DFT results

crystal, symmetry, system, theory, remark, result
the reaction CH3CH(CH3)OH* → CH3CH(CH2)OH* + H* on Mo(110) precovered with 2.3 (Cp) per nm², -, 1.75 nm² cell, r2SCAN+rVV10//rev-vdW-DF2, the same calculation in rev-vdW-DF2 missed its lab check on clean surfaces' barriers; any barrier to entering the layer is left out, transition-state energy relative to the gas-phase reactant -0.19 eV
α-quartz SiO2, P3221, "Zr on Si's site next to interstitial O, charge +1, spin 1/2, about C1 symmetry, nucleus: O with 1 O at 1.31 Å and 1 Si at 1.71 Å, 1.31 Å from the atom with the most spin", DD-PBE0 on HSE06 geometries, -, ¹⁷O isotropic hyperfine coupling constant -44.7 MHz; anisotropic ¹⁷O hyperfine coupling constant b (A∥ = a + 2b) -57.4 MHz; ¹⁷O quadrupole coupling constant -13.7 MHz; N↑ − N↓ in the atom's Voronoi cell 0.296 electrons
β-Si3N4(10-10) with 4.5 NH2/nm² and 4.5 NH/nm², -, "band of the symmetric N-H stretch of weakly hydrogen-bonded NH2 bonded to Si (one mode per cell) at the reacting site after the step N-H* + Hf(NMe2)4 → N-Hf(NMe2)3* + HNMe2, 1.3 nm² surface cell", rev-vdW-DF2, not checked against measurements; the product may have lower forms, "integrated IR absorption intensity per cell, polarised along the surface normal 2.6 km/mol"
the reaction Ir(EtCp)(cod)* → Ir(cyclo[CH2CH2CHCHCH2CHCHCH])(EtCp)* + H* on Ir(100), -, "cod: 1,5-cyclooctadiene", harmonic transition-state theory on rev-vdW-DF2, "this method missed its lab check on barriers; an adsorbate's ring lies on the surface, and has nearly left its metal", "lg(k_rev/s⁻¹) at 300 °C, site-normalised, unit coverages -18.4"
β-Ga2O3, -, "nearest-neighbor Sn_{Ga}–Ca_{Ga} pair, charge 0, on the Ga site with 6 O at 1.94 to 2.07 Å, atom: Ca with 6 O at 2.14 to 2.35 Å, part of the defect", DFT (r2SCAN), -, ground-state q_Bader(Ca) 1.55 e
gaseous Rh(NMe2)2, -, name: bis(dimethylamido)rhodium, B2GP-PLYP-D3(BJ)//ωB97X-D3(BJ), "not checked against measurements; this method's vertical and adiabatic electronic energies are in an impossible order, so at least one is poor", vertical EA 1.05 eV
molybdenum carbide MoC, No. 187, "indium diffusing by the vacancy mechanism, C-site species + V_C pair, chemical-potential range cut off by elemental precipitation or spontaneous vacancies, stability against other compounds not imposed", RPBE on r2SCAN geometries, the same calculation in r2SCAN missed its lab check; an upper bound; diffusion in real samples may be far faster, activation energy for diffusion including vacancy formation in the molybdenum-rich limit 3.45 eV; activation energy for diffusion including vacancy formation in the carbon-rich limit 3.82 eV
iridium oxide IrO2, No. 136, "He_{i}, He at its preferred site, with 6 O and 2 Ir in its coordination shell", DFT (r2SCAN), -, lowest of the three local vibrational mode energies of He (host atoms fixed) 30 meV; ħω_2 of He in the frozen host (ω_1 ≤ ω_2 ≤ ω_3) 66 meV; highest He vibrational frequency ħω in the rigid-lattice approximation 127 meV